DFT results

SnGeSe₂, ultrathin sheet, both in-plane lattice constants changed by +4%
functional: DFT (PBEsol)
remark: doubtful
electron affinity (EA): 3.86 eV

Sc₂MoN₂O₂ (P-6m2), pressure: 2.5 GPa
functional: DFT (PBE)
remark: doubtful
spin polarisation near the Fermi level: -5.83 %

Hf₂TaNbC₄ (C2/m)
functional: BLYP
remark: doubtful: it includes the strain energy of another functional's geometry
ΔEf: -0.91 eV per atom

TaNBr (P-3m1)
functional: PBE+D3(BJ)
average volume per atom: 17.3 Å3/atom

NbWSe₄, ultrathin sheet
functional: r2SCAN meta-GGA
DOS within ~0.2 eV of EF: 0.515 states/eV per atom

FeCo2Ni (C2/m)
functional: PET-OMat-S (machine-learned potential)
minimum optical phonon frequency ω_min at the Γ point (imaginary modes negative): 118.9 cm^-1

Ga2Al3NAs4 (I-4m2)
functional: PET-OMat-S (machine-learned potential)
ΔEf: -0.41 eV per atom

TiSi₂O₆ (C2), pressure: 7.5 GPa
functional: DFT (PBE)
maximum first-shell O–neighbour separation r_max: 1.809 angstrom
ΔV/V0: -19.73 %

copper monosulfide (P4₂/mmc)
functional: PW91
DOS within ~0.2 eV of EF: 0.385 states/eV per atom
⟨vF⟩: 6.289 10⁵ m/s

CdZn₂S₂Te (P3m1), biaxial ε∥ = -1%, (11-20) plane
functional: Stillinger-Weber (force field)
E_strain: 2.123 meV/atom
average in-plane normal stress (+ tensile, − compressive): -1.424 GPa

B₆N₅P (P-62m), pressure: 1.5 GPa
functional: rev-vdW-DF2
lattice parameter a: 4.562 angstrom
c-axis lattice parameter: 6.399 angstrom
ρ: 2.388 g/cm³
⟨dNN⟩: 1.496 angstrom
minimum first-shell distance around N: 1.421 angstrom
maximum first-shell N–neighbour separation r_max: 1.523 angstrom

WVO₄ (P2/m)
functional: DFT (PBE)
K0: 218 GPa